Computed values

HSE06 predicts that orthorhombic Na2Ge4O9 (Pca21) has a computed E_gap of 4.48 eV.
HSE06 predicts that Co6Fe3Al2In (Immm) (-2.25% uniaxial strain along [100]) has a computed E_gap of 0.00 eV.
HSE06 gives orthorhombic Zn4HgS3Se2 (Imm2) a Θ_D (elastic) of 271.2 K.
r2SCAN gives orthorhombic Sn2PbSe3 (Immm) (ε_biax = +1.5% in the (001) plane) a unit cell dimension a of 4.354 Å, a b of 6.164 Å, a c-axis length of 12.75 Å, a density of 6.617 g/cm^3, a ⟨d_NN⟩ of 3.023 Å and a minimum first-shell distance around Se of 3.005 Å.
r²SCAN+D3(BJ) predicts that C2H5N7O4 (P21/c) (at 1.5 GPa) has a computed E_gap of 2.47 eV.
HSE06 gives KO2I (C2/c) an energy at which optical absorption first reaches 10 per micrometre of 3.517 eV, a reflectivity R(λ = 589 nm) of 11.06 %, a real part of the complex refractive index at 589 nm of 1.997, an imaginary part of the refractive index at 589 nm of 0.000, a real part of the complex refractive index at 193 nm of 1.724 and an imaginary part of the refractive index at 193 nm of 0.765.
MN15 predicts that rhombohedral Al5In2P4As3 (R3m) has a computed E_gap of 2.59 eV.
r2SCAN gives rhombohedral TiW4Nb2Ta (R-3m) a mean atomic volume of 16.6 Å^3/atom.